First-principles data

DFT-r2SCAN gives a (100) slab of BeGeN2 (space group No. 33) (outermost layer BeGeN2, subsurface BeGeN2) an outer atoms move out from slab middle (N) of -0.06 Å, an outer atoms move out from slab middle (Be) of -0.28 Å and an outer atoms move out from slab middle (Ge) of -0.21 Å. DFT-r2SCAN gives a (0001) slab of ZnNi4Ti3 (space group No. 166) (outermost layer a half layer of Zn, subsurface Ni) an outer atoms move out from slab middle (Zn) of -0.24 Å. r2SCAN+rVV10 predicts that the (001) surface of BaYAgSe3 (space group Cmcm) (ending in half a plane of BaAgSe over Se) has an outer atoms move out from slab middle (Ba) of -0.52 Å, an outer atoms move out from slab middle (Se) of 0.16 Å and an outer atoms move out from slab middle (Ag) of -0.18 Å. DFT-r2SCAN predicts that a (001) slab of Ga4Au2Ca3 (space group No. 12) (outermost layer CaGa, subsurface Au) has an outer atoms move out from slab middle (Ca) of 0.08 Å and an outer atoms move out from slab middle (Ga) of -0.08 Å. DFT-r2SCAN predicts that a (10-10) slab of lanthanum indate (space group No. 194) (outermost layer InO2, subsurface La2O2) has an outer atoms move out from slab middle (In) of -0.33 Å and an outer atoms move out from slab middle (O) of -0.04 Å. DFT-r2SCAN predicts that a (100) slab of Co4MgSc (space group No. 216) (outermost layer a half layer of Mg, subsurface 2 Co) has an outer atoms move out from slab middle (Mg) of 0.06 Å. r2SCAN+rVV10 predicts that the (110) surface of Sc5Bi4Te (space group I4/m) (ending in half a plane of ScTe over ScBi) has an outer atoms move out from slab middle (Sc) of -0.35 Å and an outer atoms move out from slab middle (Te) of 0.09 Å. r2SCAN+U gives the (001) surface of Cr2Te4O11 (space group P21/c) (ending in O over O and Te) an outer atoms move out from slab middle (O) of -0.37 Å. DFT-r2SCAN predicts that a (100) slab of CuSc3O (space group No. 127) (outermost layer Sc, subsurface ScCuO) has an outer atoms move out from slab middle (Sc) of -0.16 Å. DFT-r2SCAN predicts that a (100) slab of Fe2Nb4N (space group No. 227) (outermost layer a half layer of Nb, subsurface Nb) has an outer atoms move out from slab middle (Nb) of -0.36 Å. DFT-r2SCAN predicts that a (0001) slab of Ti6O (space group No. 163) (outermost layer a half layer of O, subsurface 3 Ti) has an outer atoms move out from slab middle (O) of -0.26 Å. DFT-r2SCAN predicts that a (0001) slab of AgPt2PdMg4 (space group No. 166) (outermost layer a half layer of Ag, subsurface Mg) has an outer atoms move out from slab middle (Ag) of -0.27 Å. DFT-r2SCAN predicts that a (110) slab of ordered Mg0.75Zn0.25O (space group No. 123) (outermost layer Mg3ZnO4, subsurface Mg3ZnO4) has an outer atoms move out from slab middle (Mg) of -0.04 Å, an outer atoms move out from slab middle (O) of 0.02 Å and an outer atoms move out from slab middle (Zn) of 0.01 Å. DFT-r2SCAN predicts that a (100) slab of yttrium pentaphosphide (space group No. 11) (outermost layer a half layer of Y, subsurface 3 P) has an outer atoms move out from slab middle (Y) of -1.48 Å. DFT-r2SCAN gives a (001) slab of PdLaAs2 (space group No. 63) (outermost layer PdLaAs2, subsurface PdLaAs2) an outer atoms move out from slab middle (La) of -0.33 Å and an outer atoms move out from slab middle (Pd) of -0.12 Å. DFT-r2SCAN gives a (10-11) slab of WTeO6 (space group No. 148) (outermost layer a half layer of Te, subsurface O) an outer atoms move out from slab middle (Te) of -0.34 Å. DFT-r2SCAN gives a (310) slab of CaSr4Ba7 (space group No. 12) (outermost layer CaSr4Ba7, subsurface CaSr4Ba7) an outer atoms move out from slab middle (Ca) of -0.41 Å. DFT-r2SCAN gives a (001) slab of RuLaGe (space group No. 129) (outermost layer La, subsurface Ge) an outer atoms move out from slab middle (La) of -0.08 Å. DFT-r2SCAN predicts that a (101) slab of B31 manganese phosphide (outermost layer P, subsurface P and 2 Mn) has an outer atoms move out from slab middle (P) of 0.04 Å. DFT-r2SCAN predicts that the (111) surface of Li3Pd (space group Fm-3m) (ending in half a plane of Li over Li and Pd) has an outer atoms move out from slab middle (Li) of -0.29 Å. DFT-r2SCAN gives the (001) surface of CeNiAl4 (space group Cmcm) (ending in half a plane of Al over Al and CeNiAl) an outer atoms move out from slab middle (Al) of -0.41 Å. r2SCAN+rVV10 predicts that the (001) surface of BaBAsS4 (space group Pnma) (ending in Ba over 2 S) has an outer atoms move out from slab middle (Ba) of -0.36 Å. DFT-r2SCAN gives a (101) slab of stannite-type FeCu2GeSe4 (outermost layer a half layer of Ge, subsurface Se) an outer atoms move out from slab middle (Ge) of -0.86 Å. DFT-r2SCAN gives a (011) slab of ZrBa4N4 (space group No. 2) (outermost layer Ba, subsurface Ba and N) (remark: The ionisation energy lies outside the usual range, so it may be wrong) an outer atoms move out from slab middle (Ba) of -0.13 Å. DFT-r2SCAN gives a (100) slab of InCo2Zr2 (space group No. 127) (outermost layer Zr, subsurface Co) an outer atoms move out from slab middle (Zr) of -0.27 Å. DFT-r2SCAN gives a (110) slab of SnAu2Gd2 (space group No. 127) (outermost layer a half layer of Sn, subsurface Gd) an outer atoms move out from slab middle (Sn) of -0.29 Å. DFT-r2SCAN gives a (100) slab of podlesnoite (BaCa2C2O6F2) (outermost layer a half layer of BaF2, subsurface CaO) an outer atoms move out from slab middle (Ba) of -0.18 Å and an outer atoms move out from slab middle (F) of 0.05 Å. DFT-r2SCAN predicts that the (001) surface of Zr2PdSb3 (space group P-4m2) (ending in Sb over Zr) has an outer atoms move out from slab middle (Sb) of -0.10 Å. DFT-r2SCAN gives the (001) surface of SnV4O12 (space group C2) (ending in O over half a plane of V and O) an outer atoms move out from slab middle (O) of 0.16 Å. DFT-r2SCAN predicts that a (10-12) slab of MgCaBaF6 (space group No. 163) (outermost layer F, subsurface 2 F) has an outer atoms move out from slab middle (F) of -0.09 Å. DFT-r2SCAN predicts that a (10-10) slab of barium hexafluorogermanate (space group No. 148) (outermost layer F, subsurface F and F) has an outer atoms move out from slab middle (F) of -0.06 Å. DFT-r2SCAN predicts that a (111) slab of gamma′-PdFe3N (outermost layer a half layer of N, subsurface Fe3Pd) has an outer atoms move out from slab middle (N) of -0.05 Å.